formula, space group, method, result
Y2GaHf3N3, Cmcm, r2SCAN, bulk elastic modulus 164 GPa
Ni2PdTe2, P2_1/m, r2SCAN, shear modulus 23 GPa; E-modulus 62 GPa